Simulation summary

Calculations on interstitial C at the metastable form of the coincidence interface of Si-terminated NiSi2(111) with N-terminated TiN(111) (one solute atom per 0.88 nm², matched at 7:12 surface cells, rotated by 10.9°, TiN strained by -2.8% and -2.8%) with DFT (PBEsol) (remark: not checked against measurements; an idealized interface, with no sites tried inside the TiN; the clean interface may be only metastable) yield a segregation energy from an interstitial site in bulk NiSi2 (negative if bound) (most stable site) of -2.46 eV.